Computed values

At the GGA-PBEsol level, the band of the O-C stretch of CH bonded to two C and O (mixed with the Si-O stretch of OH bonded to Si; the lower in wavenumber of 2 such; one mode per cell) at the reacting site after the step O-SiMe3* + [AlMe2(OiPr)]2 → O-Al2Me3(OiPr)2* + SiMe4 (earlier: SiMe3(NMe2) binds at O-H and loses NMe2 as HNMe2) on SiO2(101) (α-cristobalite, 4.9 single silanols/nm²) (1.6 nm² per periodic cell) (remark: such values missed their lab check in r2SCAN+rVV10; the product may have lower forms) shows a ν̃_harm of 953 1/cm.